| formula | space group | system | method | remark | result |
|---|---|---|---|---|---|
| gas-phase reaction GaCl2(NEtMe) → GaCl(NEtMe) + Cl | - | - | a collision-limit estimate on PBE0-D3(BJ) | not checked against measurements | log10 of an upper bound on the high-pressure rate constant in s⁻¹ at 200 °C -29.1; log10 of an upper bound on the high-pressure rate constant in s⁻¹ at 300 °C -21.1; log10 of an upper bound on the high-pressure rate constant in s⁻¹ at 400 °C -15.5 |
| bare C54-TiSi2(001) | - | MoO2Cl2 adsorbed on a full inhibitor layer of butanal (bound by butanal → C4H7O* + H*; 3.8 per nm²), less one molecule per cell,, 1.57 nm² cell | transition-state theory on r²SCAN+rVV10 | not checked against measurements; the slab has a lower form; with estimated vibrations | activation energy for molecular desorption from the Arrhenius equation at 400 °C 3.29 eV; log10 of the pre-exponential for desorption of the adsorbed molecule without reaction, in s⁻¹, at 400 °C 17.9; 250 °C rate constant for desorption as the intact molecule, as log10(k/s⁻¹) -13.8; 400 °C rate constant for desorption as the intact molecule, as log10(k/s⁻¹) -6.7; 550 °C rate constant for desorption as the intact molecule, as log10(k/s⁻¹) -2.3 |
| AlH(N(CH3)2)2 adsorbate on the Al/Rh-terminated RhAl(110) slab | - | - | rev-vdW-DF2 | - | shortest Al–Rh bond length between adsorbate and surface 2.45 angstrom; d_min(Al_ads-Al_surf) 2.69 angstrom; shortest N–Al bond length between adsorbate and surface 2.20 angstrom; shortest H–Rh bond length between adsorbate and surface 1.66 angstrom; Al–N bond length in the adsorbate 1.91 angstrom; C–N bond length in the adsorbate 1.48 angstrom |
| orthorhombic Pt5Ga3 | #65 | at the r2SCAN equilibrium geometry, lattice constants ordered c < a < b | HSE06 + Boltzmann transport with a constant mean free path | the same calculation in r2SCAN missed its lab check; the lattice has imaginary phonons at 295 K in one or more functionals; so anisotropic that a polycrystal's value can lie far from the mean | 295 K ordinary Hall coeff. (low field, B along a, − for electrons, + for holes) -3.42 ×10⁻¹⁰ m³/C; ordinary Hall coefficient R_0 at 295 K in a weak field parallel to b (negative for electron-like carriers) -2.91 ×10⁻¹⁰ m³/C; ordinary weak-field Hall coefficient at 295 K with the field along the c axis (negative for electron-like carriers) -2.02 ×10⁻¹⁰ m³/C; orientation-averaged normal Hall coefficient at 295 K (low field, negative for n-type conduction) -2.78 ×10⁻¹⁰ m³/C |
| clean Ru(0001) | - | H2O adsorbed on a full inhibitor layer of hexamethyldisilazane (bound by SiMe3(NHSiMe3) → Si2C6H18N* + ½ H2; 1.9 per nm²), cell footprint 1.57 nm² | r²SCAN+rVV10 | - | adsorption-induced dipole moment per cell, positive if its positive end points away from the surface 0.22 e Å; change in work function upon adsorption -0.24 eV; vibrational zero-point term in the adsorption energy 0.11 eV; harmonic ΔS of adsorption at 250 °C and 1 bar -159 J/(mol K) |
| OCHNCHC(O)O adsorbed on Cu(111) | - | - | r²SCAN+rVV10//rev-vdW-DF2 | the same calculation in rev-vdW-DF2 missed its lab check | ΔE_f [H2O(g)/CH4(g)/NH3(g)/H2(g) reference] 5.84 eV |
| clean MgO(100) | - | etch step Cl2(g) → Cl (on 1 Mg) + Cl (on 1 O) (Cl2 breaking its Cl-Cl bond), computational cell spanning 1.41 nm² in the surface plane | r²SCAN+rVV10 | not checked against measurements | reactant adsorption energy (negative if bound) -0.74 eV; energy of reaction (infinitely separated reactants to product) -0.05 eV |
| monoclinic InGaZnO4 | #10 | oxygen-site phosphorus, with an ordered cation distribution, O site with local environment 3 In + 1 Zn, mean neighbour distance 2.12 Å, net spin moment 0 μB when the charge is +7 and 1 μB when it is +6, in a metastable geometry when it is +6 | HSE | it has rearranged away from the named sites; one charge is never the lowest (negative U); an unsure charge correction; such energies were too low in their lab check | vertical electron photoionization energy of the defect in charge state +6 2.41 eV; photon energy of vertical emission on hole capture at charge +6, if radiative 0.61 eV |
| CH3CH* on Si-terminated TiSi(210) (cell axes b < c < a) | - | - | optB88-vdW//rev-vdW-DF2 | the same calculation in rev-vdW-DF2 missed its lab check | formation energy referenced to gas-phase CH4 and H2 1.06 eV |
| pristine TiN(100) | - | MoOCl4 adsorbed on a full inhibitor layer of butanal (bound by butanal → C4H7O* + ½ H2; 5.6 per nm²), cell footprint 1.78 nm² | r²SCAN+rVV10 | the adsorbed precursor is ionized, so this holds only at about one per cell | d_min(Cl_molecule–H_inhibitor) 2.70 angstrom; precursor Mo height relative to the top of the undisturbed layer (highest heavy atom) 0.4 angstrom; adsorbate net charge from Bader analysis -0.80 e |
| the reaction MoF3* → MoF2* + F* on Mo(110) | - | - | harmonic transition-state theory on RPBE//rev-vdW-DF2 | - | base-10 logarithm of the forward reaction rate constant in s⁻¹ at 200 °C 7.1; base-10 logarithm of the forward reaction rate constant in s⁻¹ at 300 °C 8.1; base-10 logarithm of the forward reaction rate constant in s⁻¹ at 400 °C 8.8; log10 of the backward rate constant in site⁻¹ s⁻¹ at 300 °C and unit coverages 5.9 |
| Sr-doped polar orthorhombic HfO2 (Pca2₁) with Sr on 3.12% of cation sites and charge-compensating vacancies on 1.56% of O sites | - | uniform switching through the tetragonal structure, (001) film, ε_biax = -2%, one quasirandom Hf31SrO63 cell | LDA | the same calculation in r2SCAN+rVV10 missed its lab check; the tetragonal structure is distorted; real films switch at far lower fields | E_c (intrinsic, max. path slope, forward) 18.1 MV/cm; backward intrinsic coercive field (maximum-slope estimate from the switching path) 9.2 MV/cm |